{"compound": "HCl on Si-terminated TaSi2(10-12)", "method": "rev-vdW-DF2", "remark": "this method missed its lab check on binding energies", "G_ads (harmonic), 10 Pa, 200 °C [eV]": 0.71, "G_ads (harmonic), 10 Pa, 300 °C [eV]": 0.90, "G_ads (harmonic), 10 Pa, 400 °C [eV]": 1.09}
{"compound": "Al3Zr", "space_group": "I4/mmm", "system": "Al_Zr–V_Zr defect complex, D0₂₃ structure", "method": "PBEsol + transition-state theory with r²SCAN vibrations", "remark": "the same calculation in r2SCAN missed its lab check on diffusion in compounds; a lower path may exist", "base-10 logarithm of the point-defect diffusivity (cm²/s) at 300 °C for migration within the basal plane": -30.0}
{"compound": "M-phase (P21/c) HfO2 (010) film with 6 layers of metal ions and vacuum on both sides", "system": "surface loading of 1 NH3 for every 26 Å² of each face", "method": "HSE06 on r²SCAN+rVV10 geometries", "remark": "not checked against measurements", "γ_surf (mean of both faces, relative to the crystal and free NH3 at 0 K) [J/m2]": 1.02, "relative energy ΔE taking the bulk m-phase (P21/c) and isolated NH3 at 0 K as zero [meV per cation]": 280.5, "average adsorption energy E_ads per NH3 molecule, referenced to the clean slab (negative if favourable) [eV]": -0.670}
{"compound": "Fe + Br system (two neutral atoms in free space)", "system": "lowest-lying state found, measured from the free-atom dissociation limit", "method": "scalar-relativistic ωB97M-V", "remark": "not checked against measurements", "two-body interaction energy at 1.2 Å separation [eV]": 41.98, "two-body interaction energy at 1.3 Å separation [eV]": 25.90, "two-body interaction energy at 1.4 Å separation [eV]": 15.50, "two-body interaction energy at 1.5 Å separation [eV]": 8.672, "two-body interaction energy at 1.6 Å separation [eV]": 4.177, "two-body interaction energy at 1.8 Å separation [eV]": -0.639}
{"compound": "the Σ55 (756)[11-2] symmetric tilt grain boundary in bcc Ta", "method": "PBEsol", "remark": "the same calculation in r2SCAN missed its lab check", "grain boundary energy [J/m2]": 1.492}
{"compound": "elementary step SiH4* + F* → SiH3* + HF* on Mo(111)", "method": "RPBE//rev-vdW-DF2", "remark": "not checked against measurements", "ΔE_rxn (species adsorbed separately) [eV]": -0.14}
{"compound": "gas-phase dipolar dissociation AlCl2(NiPr2) + e⁻ → AlCl2⁻ + NiPr2⁺ (rearranged) + e⁻", "method": "PBE0-D3(BJ)//ωB97X-D3(BJ)", "remark": "not checked against measurements", "thermodynamic threshold energy at 0 K [eV]": 6.67}
{"compound": "otherwise hydrogen-terminated 4H-SiC(0001) surface with steps one bilayer high", "system": "reaction Al(CH3)3(g) → Al(CH3)2* + CH3* (dissociative adsorption; Al(CH3)2 goes to the C atom and CH3 to the Si atom) at an atom of a step's edge and a top atom bonded to it (bare C and bare Si), in-plane supercell area 2.62 nm²", "method": "RPBE//r²SCAN+rVV10", "remark": "not checked against measurements", "reaction energy ΔE, separated reactants → product [eV]": -2.10}
{"compound": "Hf + W system (two neutral atoms in free space)", "system": "lowest electronic state found, head-on collision, vs. center-of-mass energy", "method": "scalar-relativistic LDA", "remark": "not checked against measurements; lacks spin-orbit coupling, which matters here", "turning-point distance for a collision energy of 1 eV [angstrom]": 1.711, "turning-point distance for a collision energy of 3 eV [angstrom]": 1.664, "turning-point distance for a collision energy of 10 eV [angstrom]": 1.550, "turning-point distance for a collision energy of 30 eV [angstrom]": 1.390, "turning-point distance for a collision energy of 100 eV [angstrom]": 1.175}
{"compound": "Sn-substituted 4H-SiC (P63mc, 2.78% of Si atoms replaced, dopant density 1.3×10²¹ cm⁻³)", "system": "ordered array of neutral impurities on hexagonal (h) sites, 4 nearest-neighbor C, pure host's r2SCAN lattice, local symmetry 3m, spin-orbit coupling neglected", "method": "TASK on r²SCAN geometries", "remark": "not checked against measurements; another form is close in energy, and other methods may prefer it", "root-mean-square matrix element for electron scattering by dopants, multiplied by the cell volume, at wavevector transfer 0.79 Å⁻¹ and 0.40 eV from the band edge [eV Å³]": 8}
{"compound": "dissociation of adsorbed CHCHCHCCH into adsorbed CHCHCCH and CH on Ni/Si-terminated NiSi(010) (lattice parameters b < a < c)", "method": "r²SCAN+rVV10//rev-vdW-DF2", "remark": "not checked against measurements", "ΔE_rxn (species adsorbed separately) [eV]": -0.41}
{"compound": "gas-phase DI channel e⁻ + GaF2I → 2e⁻ + GaFI⁺ + F", "method": "PBE0-D3(BJ)//ωB97X-D3(BJ)", "remark": "not checked against measurements", "thermodynamic threshold energy at 0 K [eV]": 13.06}
{"compound": "HfZrO4", "space_group": "P21", "system": "C on Hf's site, an ordered alloy", "method": "DD-RSH-CAM", "d_min(C–O), q = -3 [angstrom]": 1.36, "carbon displacement from the lattice site in the -3 charge state [angstrom]": 1.58, "d_min(C–O), q = -4 [angstrom]": 1.37, "carbon displacement from the lattice site in the -4 charge state [angstrom]": 1.67}
{"compound": "AlMe2Cl adsorbed on bare wurtzite ZnO(10-10)", "system": "coverage 0.75 per nm², reacted: split into AlCH3Cl (on O and Zn) and CH3 (on Zn), 1 Al-C bond opened", "method": "r²SCAN+rVV10", "remark": "not checked against measurements; counts from the monomer, though the vapour can be largely dimers; other products may be lower", "E_ads for reactive adsorption from the gas phase (negative if exothermic) [eV]": -3.26}
{"compound": "amorphous gallium zinc oxide with an atomic Ga:Zn ratio of 2:1", "system": "Ga atom (neighbours O at 1.81, 1.83 and 1.84 Å; nearest metal Ga at 2.88 Å; 1.81 Å from the defect) at an O vacancy (charge +1; the missing O was bonded to 2 Ga and 1 Zn; nearest metals Ga at 1.4 Å, Ga at 1.8 Å, Zn at 2.6 Å, Ga at 3.5 Å and Zn at 3.6 Å)", "method": "r2SCAN", "remark": "not checked against measurements; a learned potential made the glass; this method's Ga and In couplings were 30 to 70% too small in two measured radicals; the isotropic part lacks core polarization; this form is never the stable one in HSE06", "Fermi contact term of the ⁶⁹Ga nucleus [MHz]": 895, "smallest-magnitude principal component of the ⁶⁹Ga HFC tensor [MHz]": 841, "principal value of A(⁶⁹Ga) with the second-largest magnitude [MHz]": 843, "principal value of A(⁶⁹Ga) with the largest magnitude [MHz]": 1002}
{"compound": "Al", "space_group": "Fm-3m", "system": "Ag on Al's site at the coherent twin boundary on (111)", "method": "r²SCAN (VASP)", "remark": "this method missed its lab check", "Δγ per 1% of sites (dilute random solution estimate) [mJ/m²]": 1.2}
{"compound": "monolayer of MoS2, then modified (S replaced by O: 2.9 per nm²)", "system": "recoil ejection of MoO from the surface, kick along the outward normal to the group MoO as a whole with ligands that it shared with its neighbours, which has 4 Mo-S, 1 Mo-O and 2 O-Mo bonds to the surface and whose Mo lies 1.66 Å below the highest atom, 1.40 nm² cell at 0 K", "method": "PBEsol on r²SCAN geometries", "remark": "not checked against measurements", "neutral MoO removal energy at frozen geometry [eV]": 16.63}
{"compound": "calcium- and zirconium-codoped wurtzite AlN, with 16.7% and 16.7% of cation sites occupied, respectively", "system": "(0001) monodomain film, in-plane biaxial strain -2%, a single quasi-random Al32Ca8Zr8N48 configuration", "method": "r²SCAN+rVV10", "remark": "this method missed its lab check", "effective thin-film piezoelectric coefficient d33,f (substrate-clamped, along the surface normal) [pm/V]": 5.25}
{"compound": "gas-phase reaction [AgBr]2 → 2 AgBr", "method": "a collision-limit estimate on CCSD(T)//PBE0-D3(BJ)", "remark": "not checked against measurements", "upper limit of log10 k∞ (k∞ in s⁻¹) at 200 °C": -3.7, "upper limit of log10 k∞ (k∞ in s⁻¹) at 300 °C": -0.1, "upper limit of log10 k∞ (k∞ in s⁻¹) at 400 °C": 2.4}
{"compound": "the gas-phase dissociative electron attachment e⁻ + TaCl4(O2CH) → TaCl4 + O2CH⁻", "method": "PBE0-D3(BJ)//ωB97X-D3(BJ)", "remark": "not checked against measurements", "thermodynamic threshold energy at 0 K [eV]": 0.72}
{"compound": "Ru_2 cluster on H-terminated Si0.5Ge0.5(100)-(2×1) (one H per dimer atom)", "system": "minimum-energy geometry found, adsorbate–surface reaction allowed", "method": "rev-vdW-DF2", "remark": "the same calculation in r2SCAN+rVV10 missed its lab check; an atom lies within the surface; it reacts with the surface, and a lower structure may well be missing", "energy per atom to break the cluster up completely into isolated adatoms on the surface [eV]": 0.71, "formation energy per atom with respect to bulk metal [eV]": 2.06, "binding energy per atom relative to free atoms (positive = bound) [eV]": 5.10}
{"compound": "gas-phase dissociative electron attachment e⁻ + Al(MeCp) → Al⁻ + MeCp", "method": "r²SCAN-D4//ωB97X-D3(BJ)", "remark": "not checked against measurements", "thermodynamic threshold energy at 0 K [eV]": 3.21}
{"compound": "gas-phase dissociation MeSO3H → CH3SO2 + OH", "system": "parent molecule: methanesulfonic acid", "method": "r²SCAN-D4//ωB97X-D3(BJ)", "remark": "not checked against measurements", "bond cleavage energy at 0 K [eV]": 3.53}
{"compound": "CH3CH2OH* → CH3CH2O* + H* on ethylbenzene-precovered Ru(0001) (1.3 molecules/nm²)", "system": "1.59 nm² cell, PhEt: ethylbenzene", "method": "harmonic transition-state theory on rev-vdW-DF2", "remark": "this method missed its lab check on clean surfaces' barriers; any barrier to entering the layer is left out", "common logarithm of the reaction probability per surface collision from the gas phase at 300 °C, layer blocking not included": -2.0}